Simulation summary

We ran PBEsol+U+V (U and V by linear response) on CuCa2O2Cl2 in No. 139 (element: Cu) and found that its maximum atomic moment m_max within PBEsol+U+V is 0.64 μB. We ran PBEsol+U+V (U and V by linear response) on KCrO2 in R-3m (element: Cr) and found that its maximum atomic moment m_max within PBEsol+U+V is 2.54 μB. When MoGaO3 in No. 148 (element: Mo) is calculated with PBEsol+U+V (U and V by linear response), the maximum atomic moment m_max within PBEsol+U+V is 1.68 μB. We ran PBEsol+U+V (U and V by linear response) on FeNaO2 in No. 5 (element: Fe) and found that its maximum atomic moment m_max within PBEsol+U+V is 3.61 μB. When Fe2VO4 in Imma (element: Fe) is calculated with PBEsol+U+V (U and V by linear response), the maximum atomic moment m_max within PBEsol+U+V is 3.69 μB. When NaCoAlF6 in R3 is calculated with PBEsol+U+V (U and V by linear response), the maximum atomic moment m_max within PBEsol+U+V is 2.64 μB. We ran PBEsol+U+V (U and V by linear response) on Co2BaO4 in No. 5 (element: Co) and found that its maximum atomic moment m_max within PBEsol+U+V is 2.69 μB. We ran PBEsol+U+V (U and V by linear response) on cubic perovskite MnTlCl3 (element: Mn) and found that its maximum atomic moment m_max within PBEsol+U+V is 4.45 μB. We ran PBEsol+U+V (U and V by linear response) on MnB2O4 in No. 82 and found that its maximum atomic moment m_max within PBEsol+U+V is 4.18 μB. We ran PBEsol+U+V (U and V by linear response) on Li3MgCo4O8 in R-3m (element: Co) and found that its maximum atomic moment m_max within PBEsol+U+V is 2.59 μB. We ran PBEsol+U+V (U and V by linear response) on Ni4BaO8 in No. 166 (element: Ni) and found that its maximum atomic moment m_max within PBEsol+U+V is 1.66 μB. We ran PBEsol+U+V (U and V by linear response) on VMnLa2O6 in No. 148 (element: Mn) and found that its maximum atomic moment m_max within PBEsol+U+V is 4.10 μB. We ran PBEsol+U+V (U and V by linear response) on monoclinic perovskite MnBiO3 in No. 15 (element: Mn) and found that its maximum atomic moment m_max within PBEsol+U+V is 3.49 μB. When V2F5 in No. 15 (element: V) is calculated with PBEsol+U+V (U and V by linear response), the maximum atomic moment m_max within PBEsol+U+V is 2.22 μB. When WFePb2O6 in No. 14 (element: Fe) is calculated with PBEsol+U+V (U and V by linear response), the maximum atomic moment m_max within PBEsol+U+V is 3.44 μB. We ran PBEsol+U+V (U and V by linear response) on inverse spinel Mn2NiO4 in No. 74 (element: Mn) and found that its maximum atomic moment m_max within PBEsol+U+V is 3.97 μB.